{"formula": "Mg3ZnO4", "sg": "R-3m", "case": "(11-20) surface, 7.5 Å film", "xc": "SevenNet-0 (machine-learned potential)", "surface energy per unit area [J/m2]": 2.00}
{"formula": "SiO₂", "sg": "Cc, no. 9", "case": "(010) surface, d_slab = 13.1 Å", "xc": "Vashishta (force field)", "surface energy per unit area [J/m2]": 0.21, "measured": "SiO2 (phase not stated): mean surface energy = 0.307 J/m² (silica)"}
{"formula": "Ga₃Ge₂", "sg": "R3̄m, no. 166", "case": "(101̄1) surface, d_slab = 5.3 Å", "xc": "r2SCAN", "remark": "doubtful: it includes the strain energy of another functional's geometry", "surface energy per unit area [J/m2]": 0.25}
{"formula": "wurtzite GaAs", "sg": "P6₃mc, no. 186", "case": "(112̄0) surface, d_slab = 10.2 Å", "xc": "bond-order (force field)", "surface energy per unit area [J/m2]": 1.08, "measured": "GaAs (F-43m): surface energy = 0.76 J/m² ((110) face, fracture surface energy)"}
{"formula": "η-Hf₃N₂", "case": "(112̄0) surface, d_slab = 6.4 Å", "xc": "PBEsol", "surface energy per unit area [J/m2]": 2.70}
{"formula": "rock-salt InN", "sg": "Fm3̄m, no. 225", "case": "(110) surface, d_slab = 8.2 Å", "xc": "revPBE", "remark": "doubtful: it includes the strain energy of another functional's geometry", "surface energy per unit area [J/m2]": 1.29}
{"formula": "ZnTe", "sg": "F-43m", "case": "(110) surface, 17.3 Å film", "xc": "BLYP+U", "remark": "doubtful: it includes the strain energy of another functional's geometry", "surface energy per unit area [J/m2]": 0.14, "measured": "surface energy = 0.56 J/m² ((110) face, fracture energy, fracture experiments)"}
{"formula": "MgZn4O5", "sg": "C2/m", "case": "(100) surface, 13.0 Å film", "xc": "rigid-ion Morse (force field)", "surface energy per unit area [J/m2]": 2.73}
{"formula": "La2Ni2Ga3Al", "sg": "Cmmm", "case": "(100) surface, 4.2 Å film", "xc": "MACE-MPA-0 (machine-learned potential)", "surface energy per unit area [J/m2]": 1.07}
{"formula": "MgHg₂", "sg": "I4/mmm, no. 139", "case": "(100) surface, d_slab = 5.9 Å", "xc": "MACE-MPA-0 (machine-learned potential)", "surface energy per unit area [J/m2]": 0.46}
{"formula": "Nb2V2CN3", "sg": "Imm2", "case": "(100) surface, 7.2 Å film", "xc": "PBEsol", "surface energy per unit area [J/m2]": 3.14}
{"formula": "Sc₂AlN₃", "sg": "I4/mmm, no. 139", "case": "(001) surface, d_slab = 13.1 Å", "xc": "r2SCAN", "remark": "doubtful: it includes the strain energy of another functional's geometry", "surface energy per unit area [J/m2]": 1.08}
{"formula": "cristobalite-type GeO₂", "sg": "P4₁2₁2, no. 92", "case": "(001) surface, d_slab = 7.3 Å", "xc": "PBE", "surface energy per unit area [J/m2]": 1.36}
{"formula": "Ti₃GaAl₂", "sg": "P2/m, no. 10", "case": "(001) surface, d_slab = 13.9 Å", "xc": "LDA", "remark": "doubtful: it includes the strain energy of another functional's geometry", "surface energy per unit area [J/m2]": 1.97}
{"formula": "monoclinic CoGe", "sg": "C2/m", "case": "(100) surface, 5.7 Å film", "xc": "PBEsol", "surface energy per unit area [J/m2]": 2.04}
{"formula": "In2PAs", "sg": "I-42d", "case": "(110) surface, 12.9 Å film", "xc": "r2SCAN", "surface energy per unit area [J/m2]": 0.65}
{"formula": "wurtzite InP", "sg": "P6₃mc, no. 186", "case": "(112̄0) surface, d_slab = 10.4 Å", "xc": "vdW-DF-cx", "remark": "doubtful: it includes the strain energy of another functional's geometry", "surface energy per unit area [J/m2]": 0.71, "measured": "InP (F-43m): surface energy = 0.86 J/m² ((110) face, fracture surface energy)"}
{"formula": "TiO2(B)", "sg": "C2/m", "case": "(100) surface, 11.8 Å film", "xc": "vdW-DF-cx", "surface energy per unit area [J/m2]": 0.94, "measured": "TiO2 (rutile, P42/mnm): mean surface energy = 2.2 J/m² (surface enthalpy)"}
{"formula": "Au₃Bi", "sg": "Pmmn, no. 59", "case": "(100) surface, d_slab = 9.3 Å", "xc": "RPBE", "remark": "doubtful: it includes the strain energy of another functional's geometry", "surface energy per unit area [J/m2]": 0.45}
{"formula": "ScInN₂", "sg": "P4/mmm, no. 123", "case": "(110) surface, d_slab = 6.8 Å", "xc": "CHGNet 0.3.0 (machine-learned potential)", "surface energy per unit area [J/m2]": 0.33}
{"formula": "VTaO₄", "sg": "Cmmm, no. 65", "case": "(010) surface, d_slab = 6.7 Å", "xc": "MACE-MPA-0 (machine-learned potential)", "surface energy per unit area [J/m2]": 0.45}
{"formula": "WC-type NbN", "sg": "P-6m2", "case": "(11-20) surface, 5.9 Å film", "xc": "PBEsol", "surface energy per unit area [J/m2]": 3.17}
{"formula": "LiInTe₂", "sg": "P3m1, no. 156", "case": "(112̄0) surface, d_slab = 4.5 Å", "xc": "PET-OMat-S (machine-learned potential)", "surface energy per unit area [J/m2]": 0.17}
{"formula": "MnRuP₂", "sg": "Pmc2₁, no. 26", "case": "(010) surface, d_slab = 6.1 Å", "xc": "MACE-MPA-0 (machine-learned potential)", "surface energy per unit area [J/m2]": 2.23}
{"formula": "Al", "sg": "Fm-3m", "case": "(001) surface, 6.1 Å film", "xc": "SevenNet-0 (machine-learned potential)", "surface energy per unit area [J/m2]": 0.73, "measured": "Al (Fm-3m): mean surface energy = 0.98 J/m²"}
{"formula": "Ga₃PAs₂", "sg": "P3m1, no. 156", "case": "(112̄0) surface, d_slab = 5.9 Å", "xc": "LDA", "surface energy per unit area [J/m2]": 0.91}
{"formula": "RbC₈", "sg": "P6/mmm, no. 191", "case": "(101̄0) surface, d_slab = 17.1 Å", "xc": "PET-OMat-S (machine-learned potential)", "surface energy per unit area [J/m2]": 2.44}
{"formula": "KInS2", "sg": "R-3m", "case": "(11-20) surface, 7.8 Å film", "xc": "LDA", "remark": "doubtful: it includes the strain energy of another functional's geometry", "surface energy per unit area [J/m2]": 0.45}
{"formula": "TiMo", "sg": "Cmmm, no. 65", "case": "(100) surface, d_slab = 4.7 Å", "xc": "EAM (force field)", "surface energy per unit area [J/m2]": 2.03}
{"formula": "TiMoN₂", "sg": "P3̄m1, no. 164", "case": "(101̄0) surface, d_slab = 7.4 Å", "xc": "PBEsol", "surface energy per unit area [J/m2]": 2.31}
{"formula": "Na₂Au₃", "sg": "Immm, no. 71", "case": "(100) surface, d_slab = 7.1 Å", "xc": "PET-MAD-S 1.6 (machine-learned potential)", "surface energy per unit area [J/m2]": 0.69}
{"formula": "Ni₂Cu₃", "sg": "Immm, no. 71", "case": "(001) surface, d_slab = 6.3 Å", "xc": "PBE", "surface energy per unit area [J/m2]": 2.27}